gallium on the aluminum site near the interface of a-Al₂O₃ on a-InGa₃Zn₂O₈, distance to interface 1 = 5.1 Å, in a-Al₂O₃, O coordination number 6 by HSE06 (remark: one site in one model; this method missed its lab check; includes rebonding) → vertical transition level relative to the a-InGa₃Zn₂O₈ valence band maximum, q = +1 → 0 2.80 eV, Franck-Condon relaxation energy in charge state 0 after the vertical transition from +1 1.81 eV, configuration-coordinate difference ΔQ between the +1 and 0 charge states 4.2 amu^½ Å